Calculated properties

With r2SCAN, we obtain for FTa5 (space group C2/m) (non-spin-polarized) a volume of 16.8 Å3/atom. With r²SCAN+rVV10, we obtain for Ni2Sc2Te5 (space group R-3m) a volume of 25.0 Å3/atom.